We ran r²SCAN on orthorhombic Sc2RhCu (Pmma) and found that its D_calc is 6.34 g/cc, its decomposition energy ΔEd (compound minus competing phases) is 0 meV/atom, its E_coh per atom is 5.01 eV atom⁻¹ and its electronic density of states at the Fermi level N(EF) is 0.52 per eV per atom.

When rhombohedral Ni2Bi3 (R-3c) is calculated with r²SCAN+rVV10, the D_calc is 11.34 g/cc, the decomposition energy ΔEd (compound minus competing phases) is 17 meV/atom, the E_coh per atom is 3.48 eV atom⁻¹ and the electronic density of states at the Fermi level N(EF) is 0.54 per eV per atom.